First-principles data

We ran DFT-PBEsol on MgPtTe [F-43m, #216] and found that its lowest zone-center optical phonon frequency (negative if imaginary) is 99.21 1/cm, its e-ph coupling constant is 0.200 and its electron MFP at 300 K is 13.31 nm.
We ran DFT-HSE06 on Ti3Cu4 [I4/mmm, #139] (uniaxial strain ε = -0.5% along [001]) and found that its calculated E_gap is 0.00 eV.
We ran PET-MAD-S 1.6 (machine-learned potential) on WTiC [P-3m1, #164] and found that its second-order elastic constant C44 is 77.69 GPa, its Hill-averaged Poisson ratio is 0.283, its polycrystalline longitudinal elastic wave velocity vl is 5.775 km/s, its isotropic aggregate VS is 3.178 km/s and its elastic Debye temperature θD is 452.7 K.
When strontium pyrophosphate [C2/m, #12] (shear strain of +1.12% between the [001] and [010] directions) is calculated with DFT-PBEsol, the lowest zone-center optical phonon frequency (negative if imaginary) is 51.66 1/cm, the average high-frequency dielectric constant is 2.734 and the static refractive index n(0) averaged over directions is 1.653.
We ran r2SCAN+D3(BJ) on Y2ScAg3O6 [C2/m] (remark: doubtful: it includes the strain energy of another functional's geometry) and found that its enthalpy of formation is -2.50 eV per atom.
When CsRbPtH2 [R3m, #160] is calculated with DFT-HSE06, the calculated E_gap is 3.22 eV.
When fcc iridium [Fm-3m, #225] ((111) biaxial strain, ε = +0.8%) is calculated with DFT-r2SCAN, the basal-plane ρe-ph at 300 K is 5.002 uOhm cm, the 300 K lattice-scattering resistivity along c is 5.023 uOhm cm, the e-ph coupling constant is 0.446 and the electron MFP at 300 K is 8.069 nm. Experimentally, unstrained Ir (Fm-3m) has a resistivity of 4.71 μΩ cm (wrought metal) and an electron–phonon coupling constant of 0.34 (by McMillan's formula, from Tc and Debye temperature with mu* = 0.13). Experimentally, unstrained Ir (fcc, Fm-3m) has a resistivity of 5.1 μΩ cm (293 K).
When LaYPt2 [Amm2, #38] is calculated with SevenNet-0 (machine-learned potential), the Hill shear modulus is 20.76 GPa, the E_VRH is 57.97 GPa, the Hill-averaged Poisson ratio is 0.396, the polycrystalline longitudinal elastic wave velocity vl is 3.355 km/s, the isotropic aggregate VS is 1.393 km/s and the elastic Debye temperature θD is 162.7 K.
When Au2CuAl [P4/mmm, #123] is calculated with DFT (LDA) (remark: without LO-TO splitting), the highest-frequency Γ mode without LO–TO splitting is 228 1/cm.
We ran PET-MAD-S 1.6 (machine-learned potential) on AgHg2InTe2Se2 [Fmm2, #42] and found that its enthalpy of formation is -0.33 eV per atom.
We ran r2SCAN+D3(BJ) on AuN2Te [P-1, #2] (remark: doubtful) and found that its electron effective mass is 0.74 m_e.
We ran DFT (LDA) on TaOs3 [Pm-3m, #221] and found that its calculated E_gap is 0.00 eV.